## 2H-AlN, Li(Al)–Hf(Al) pair, charge 0, spin 1/2, about C1 symmetry, nucleus: N with 4 Al at 1.88 to 1.90 Å, 2.89 Å from the atom with the most spin
DD-PBE0 on HSE06 geometries results
a_iso(¹⁴N): 3.56 MHz
axial part b of the ¹⁴N hyperfine interaction (A∥ = a_iso + 2b): 2.78 MHz
e²Qq/h (¹⁴N): 0.14 MHz
∫(ρ↑ − ρ↓) dV over the atom's Voronoi cell: 0.047 electrons